At the r2SCAN meta-GGA level, Mg3Ag2Ga9 (space group Immm) shows a unit-cell parameter a of 4.327 Å, a unit cell dimension b of 9.623 Å and a unit-cell edge length c of 12.12 Å.